Calculated properties

* Ni3Al in Pm-3m, cubic, L1₂ structure, shear on (111) along [-1-12], all other stresses relaxed: DFT-PBEsol distance between the Ni-Al neighbours that the load stretches most (at 0% shear strain) 2.490 Å, distance between the Ni-Al neighbours that the load stretches most (at 1.4% shear strain) 2.498 Å, distance between the Ni-Al neighbours that the load stretches most (at 3.5% shear strain) 2.510 Å, distance between the Ni-Al neighbours that the load stretches most (at 7% shear strain) 2.534 Å, distance between the Ni-Al neighbours that the load stretches most (at 10.5% shear strain) 2.563 Å, distance between the Ni-Al neighbours that the load stretches most (at 14% shear strain) 2.598 Å